First-principles data

r2SCAN meta-GGA gives AgCu₄Tm [F4̄3m] an interband imaginary permittivity ε″ at 3 eV of 8.5 and an interband imaginary permittivity ε″ at 5 eV of 5.0.
r2SCAN meta-GGA predicts that MgRh₂Sr₂ [P4/mbm] has an interband imaginary permittivity ε″ at 0.5 eV of 20, an interband imaginary permittivity ε″ at 0.75 eV of 19, an interband imaginary permittivity ε″ at 1 eV of 28, an interband imaginary permittivity ε″ at 1.25 eV of 29, an interband imaginary permittivity ε″ at 1.5 eV of 19 and an interband imaginary permittivity ε″ at 2 eV of 16.
r2SCAN meta-GGA predicts that B₂Ir₅Sc₂Ta [P4/mbm] has an interband imaginary permittivity ε″ at 0.5 eV of 15, an interband imaginary permittivity ε″ at 0.75 eV of 11, an interband imaginary permittivity ε″ at 1 eV of 9.8, an interband imaginary permittivity ε″ at 1.25 eV of 12, an interband imaginary permittivity ε″ at 1.5 eV of 13 and an interband imaginary permittivity ε″ at 2 eV of 24.
r2SCAN+rVV10 gives LaSbTe [Pnma] an interband imaginary permittivity ε″ at 0.5 eV of 44, an interband imaginary permittivity ε″ at 0.75 eV of 33, an interband imaginary permittivity ε″ at 1 eV of 29, an interband imaginary permittivity ε″ at 1.25 eV of 24, an interband imaginary permittivity ε″ at 1.5 eV of 14 and an interband imaginary permittivity ε″ at 2 eV of 7.0.